formula	symmetry	case	functional	remark	result
amorphous InGaZnO_x (In/Ga/Zn molar ratio 3/1/2)	-	Zn atom (bonded to 6 O; 3.64 Å from the defect) at an O vacancy holding one H (charge +1; as H on metal; the missing O was bonded to 1 In and 2 Zn; nearest metals Zn at 1.9 Å, Zn at 2.0 Å, In at 2.1 Å, In at 3.3 Å and Ga at 3.4 Å)	HSE06 on r2SCAN geometries	such values missed their lab check; a learned potential made the glass	quadrupole coupling C_Q of ⁶⁷Zn 13.8 MHz
reaction Ni(CH2CHCH2)(Cp)* → Ni(CH2CHCH2)* + (Cp)* on Si-terminated NiSi2(111) precovered with 5.2 CH2CHCH2 per nm²	-	1.15 nm² cell	optB88-vdW//rev-vdW-DF2	the same calculation in rev-vdW-DF2 missed its lab check on clean surfaces' barriers; the surface itself rearranges; the layer rearranges into a lower form than its reference; counts from the reactant's rearranged layer; the top may be too high, as its layer is in a higher form than the reactant's; the search may have missed a lower arrangement of the layer; a lower path may have been missed; only an estimate, as no saddle converged	activation barrier from the adsorbed reactant 4.22 eV
unmodified Cu2O (111) surface	-	ordered monolayer of the carboxylic acid C7HF5O2 (R-COOH → RCOO* + H*, R = pentafluorophenyl, H* on a surface anion)	optB88-vdW on rev-vdW-DF2 geometries	not checked against measurements; a non-stoichiometric surface may be more stable; a small difference, which magnifies errors; at one density or more, includes a rearrangement of the surface; at one density or more, protons moved, so the layer isn't quite the equation's product	reaction energy per added molecule (on going from 2.15 to 3.23 per nm², negative if favourable) -2.7 eV
reaction Al(dmap)(CH3)2* → Al(CH3)2* + dmap* on Al/Ni-terminated NiAl(110) precovered with 2.4 dmap per nm²	-	1.64 nm² cell, dmap: 1-dimethylamino-2-propoxide	rev-vdW-DF2	the layer has a lower arrangement that the search missed; the layer rearranges into a higher form than its reference, and a lower one may exist	Al-O distance in the transition state (breaking bond) 2.83 Å; magnitude of the transition state's imaginary frequency (rigid slab) 88 cm-1; net Bader charge on the adsorbate in the transition state -0.33 e; zero-point correction to the forward barrier -0.03 eV
rutile TiO2	P42/mnm	technetium atom occupying a titanium lattice site, charge -2, spin 3/2, about Cs symmetry, nucleus: O with 2 Ti at 1.87 to 2.01 Å and 1 Tc at 1.97 Å, 1.97 Å from the atom with the most spin	PBEsol on HSE06 geometries	this charge is never the stable one	isotropic ¹⁷O hyperfine coupling a 3.79 MHz; axial ¹⁷O hyperfine coupling b (A∥ = a + 2b) 0.72 MHz; quadrupole coupling eQVzz/h of ¹⁷O -1.96 MHz; net spin on the atom (in its Voronoi cell) 0.081 electrons
ordered Hf0.5Zr0.5O2	Pc	tungsten atom occupying a hafnium lattice site adjacent to an yttrium atom occupying a zirconium lattice site, an ordered alloy, in its lowest form at each charge	DD-r2SCAN	not checked against measurements	relaxation volume (charge +1, Fermi level at the valence band top) 2.3 Å³; relaxation volume (charge +1, Fermi level at the conduction band bottom) 4.4 Å³; slope of the formation energy with tensile biaxial strain in the (001) plane (charge +1, Fermi level at the valence band top) -54 meV/%; slope of the formation energy with tensile strain under uniaxial stress along [100] (charge +1, Fermi level at the valence band top) -49 meV/%
NH2 adsorbed on Mo(321) precovered with 1.2 C6H6 per nm²	-	1.67 nm² cell	r2SCAN+rVV10//rev-vdW-DF2	the same calculation in rev-vdW-DF2 missed its lab check on clean surfaces	formation energy (against NH3(g) and H2(g)) -1.81 eV
cleavage of the Ga-O bond in Ga(OH)2(H2O)-OSi(OH)3 (a model cluster for Ga silicate) by aqueous H3PO4	-	3 further explicit waters, etchant at 1 mol/L, a path on which the metal first binds the new group	ωB97M-V/SMD//B3LYP-D4	this method missed its lab check; the metal has fewer neighbors than in many solids, so may react far more easily than its film; the metal may hold too few waters; ωB97M-V's barriers on metals are below measured ones; forms with a further bridge, which can be much lower, were left out	gas-phase electronic part of the Gibbs energy barrier at 25 °C -71.5 kJ/mol; continuum solvation part of the Gibbs energy barrier at 25 °C 112.4 kJ/mol; zero-point part of the Gibbs energy barrier at 25 °C -9.9 kJ/mol; thermal enthalpy part of the Gibbs energy barrier at 25 °C -1.2 kJ/mol; entropic (-TΔS) part of the Gibbs energy barrier at 25 °C 0.8 kJ/mol